First-principles data

| Compound | System | Theory | Remark | Atomic s spin population ρs in the PAW sphere [electrons] |
|---|---|---|---|---|
| a-InGaZnO4 (cooling rate 270 K/ps) | H atom (neighbours Ga at 1.62 Å (which has 3 O), In at 2.14 Å (4 O); nearest O at 2.78 and 2.81 Å) at an O vacancy holding one H (charge 0; as H on metal; the missing O was bonded to 2 In and 1 Ga; nearest metals Ga at 1.7 Å, In at 2.3 Å, In at 3.3 Å, Ga at 3.5 Å and Zn at 3.7 Å) | HSE06 on r2SCAN geometries | a learned potential made the glass; this form is never the stable one in HSE06 | 0.003 |